First-principles data

Formula; Symmetry; System; Functional; Remark; Result
β-Si3N4; P63/m; antimony-on-nitrogen substitution, at the N site with 3 Si neighbors (average distance 1.74 Å), spin moment 1 μB in the -1 charge state and 0 μB in the -2 charge state, with the -2 charge state in a metastable structure; r²SCAN + one-dimensional multiphonon theory with HSE06 coupling; "it has rearranged away from the named sites; one charge is never the lowest (negative U); from an extrapolated curve; other routes probably dominate; such values missed their lab check badly, and real capture can be far faster"; direct multiphonon capture cross-section at 300 K (hole capture at charge -2) 2.3e-21 cm²
monoclinic Ga2O3; -; arsenic-on-oxygen substitution, O sublattice position coordinated by 3 Ga atoms, mean separation 1.91 Å, total spin magnetization 1 μB (charge state 0), 0 μB (charge state -1); r²SCAN + one-dimensional multiphonon theory with HSE06 coupling; "one charge is never the lowest (negative U); the host also self-traps holes; from an extrapolated curve; other routes probably dominate; such values missed their lab check badly, and real capture can be far faster"; direct multiphonon capture cross-section at 300 K (hole capture at charge -1) 2e-17 cm²
α-Al2O3; -; antimony-on-aluminum substitution, net magnetization 1 μB (q = -3), 0 μB (q = -4), metastable geometry for q = -3; r²SCAN + one-dimensional multiphonon theory with HSE06 coupling; "one charge is never the lowest (negative U); an unsure charge correction; the carrier changes its orbital on the way; the repulsion is overstated; depends on where the coupling is taken; such values missed their lab check badly, and real capture can be far faster"; direct multiphonon capture cross-section at 300 K (electron capture at charge -3) 6.6e-24 cm²
Si; -; substitutional manganese, M_tot = 3 μ_B at q = 0, M_tot = 4 μ_B at q = -1; r²SCAN + one-dimensional multiphonon theory with HSE06 coupling; "may be a broken-symmetry spin state; the carrier changes its orbital on the way; from an extrapolated curve; other routes probably dominate; such values missed their lab check badly, and real capture can be far faster"; direct multiphonon capture cross-section at 300 K (electron capture at charge 0) 1.2e-17 cm²
4H-SiC; -; carbon self-interstitial, M_tot = 1 μ_B at q = +1, M_tot = 2 μ_B at q = 0; DD-r²SCAN + one-dimensional multiphonon theory with HSE06 coupling; "the spin is unsure; from an extrapolated curve; other routes probably dominate; depends on where the coupling is taken; such values missed their lab check badly, and real capture can be far faster"; direct multiphonon capture cross-section at 300 K (hole capture at charge 0) 2.2e-20 cm²
monoclinic HfO2; P21/c; tellurium-on-oxygen substitution, at the O site with 4 Hf neighbors (average distance 2.20 Å), spin moment 1 μB in the +5 charge state and 0 μB in the +4 charge state, with the +4 charge state in a metastable structure; HSE06 + one-dimensional multiphonon theory; "it has rearranged away from the named sites; one charge is never the lowest (negative U); an unsure charge correction; the host also self-traps holes; the repulsion is overstated; such values missed their lab check badly, and real capture can be far faster"; "direct multiphonon capture cross-section at 300 K (hole capture at charge +4) 4.2e-24 cm²; direct multiphonon capture cross-section at 450 K (hole capture at charge +4) 8.3e-23 cm²; direct multiphonon capture coefficient at 300 K (hole capture at charge +4) 2.7e-17 cm³/s; activation energy of the capture cross-section near 300 K (hole capture at charge +4) 0.21 eV"
GaN; -; platinum in an interstitial position, M_tot = 0 μ_B at q = +4, M_tot = 1 μ_B at q = +3; DD-r²SCAN + one-dimensional multiphonon theory with HSE06 coupling; "one charge is never the lowest (negative U); the carrier changes its orbital on the way; the repulsion is overstated; such values missed their lab check badly, and real capture can be far faster"; direct multiphonon capture cross-section at 300 K (hole capture at charge +3) 2e-24 cm²
quartz (SiO2); P3221; magnesium-on-silicon substitution, M_tot = 1 μ_B at q = +1, M_tot = 0 μ_B at q = 0; HISS + one-dimensional multiphonon theory with HSE06 coupling; "it has rearranged away from the named sites; the same atoms are lower as another defect; the carrier changes its orbital on the way; from an extrapolated curve; such values missed their lab check badly, and real capture can be far faster"; direct multiphonon capture cross-section at 300 K (hole capture at charge 0) 2.6e-15 cm²
ZnGaInO4; P2/m; complex of an aluminum-on-gallium substitution and the oxygen vacancy, cations ordered, O site, first shell of 2 Ga + 2 Zn with mean distance 1.99 Å, m_tot = 1 μB at q = +1 and 0 μB at q = 0, metastable (not lowest-energy) state at q = +1; HSE06 + one-dimensional multiphonon theory; "one charge is never the lowest (negative U); the pair isn't bound at some charges; near or past the s-wave limit, so it only shows fast capture; such values missed their lab check badly, and real capture can be far faster"; "direct multiphonon capture cross-section at 300 K (electron capture at charge +1) 2e-12 cm²; direct multiphonon capture cross-section at 150 K (electron capture at charge +1) 4e-12 cm²; direct multiphonon capture cross-section at 450 K (electron capture at charge +1) 1.3e-12 cm²; direct multiphonon capture coefficient at 300 K (electron capture at charge +1) 4.6e-05 cm³/s; activation energy of the capture cross-section near 300 K (electron capture at charge +1) -0.03 eV"
monoclinic ZrO2; P21/c; tellurium-on-oxygen substitution, at the O site with 4 Zr neighbors (average distance 2.21 Å), spin moment 1 μB in the +5 charge state and 0 μB in the +4 charge state, with the +5 charge state in a metastable structure; DD-r²SCAN + one-dimensional multiphonon theory with HSE06 coupling; "it has rearranged away from the named sites; one charge is never the lowest (negative U); an unsure charge correction; the host also self-traps holes; the repulsion is overstated; such values missed their lab check badly, and real capture can be far faster"; direct multiphonon capture cross-section at 300 K (hole capture at charge +4) 2.4e-23 cm²
cubic In2O3; -; molybdenum-on-indium substitution, at the In site with 6 O neighbors (average distance 2.19 Å), spin moment 1 μB in the +2 charge state and 2 μB in the +1 charge state, with the +2 charge state in a metastable structure; HISS + one-dimensional multiphonon theory with HSE06 coupling; "from an extrapolated curve; other routes probably dominate; such values missed their lab check badly, and real capture can be far faster"; direct multiphonon capture cross-section at 300 K (electron capture at charge +2) 1.4e-14 cm²
AlN; -; boron-on-aluminum substitution, M_tot = 1 μ_B at q = +1, M_tot = 0 μ_B at q = 0; HSE06 + one-dimensional multiphonon theory; "from an extrapolated curve; such values missed their lab check badly, and real capture can be far faster"; "direct multiphonon capture cross-section at 300 K (hole capture at charge 0) 1.8e-19 cm²; direct multiphonon capture cross-section at 150 K (hole capture at charge 0) 3.1e-22 cm²; direct multiphonon capture cross-section at 450 K (hole capture at charge 0) 3.6e-18 cm²; direct multiphonon capture coefficient at 300 K (hole capture at charge 0) 1.7e-12 cm³/s; activation energy of the capture cross-section near 300 K (hole capture at charge 0) 0.22 eV"